Ba₃Cr₂F₂O₅ [I4/mmm]; PBE+U; calculated lowest unoccupied minus highest occupied band energy on the Brillouin-zone sampling grid (can exceed the band gap, 0 if smaller than 0.1 eV) 2.44 eV